Simulation summary

HSE06+D3(BJ) run on O vacancy near the interface of amorphous HfO2 on single-layer WS2, 4.3 Å into the amorphous HfO2 from interface 2, at a site bonded to 4 Hf (remark: one site in one model; one charge is only metastable; this method missed its lab check) finished: thermodynamic charge transition level ε(+1/0) relative to the valence band maximum of monolayer WS2 = 2.57 eV, (+1/0) CTL below the CBM of monolayer WS2 = -0.50 eV, Fermi level above the amorphous HfO2 VBM at which charge states +1 and 0 have equal formation energy = 3.89 eV, (+1/0) charge transition level below the CBM of amorphous HfO2 = 1.67 eV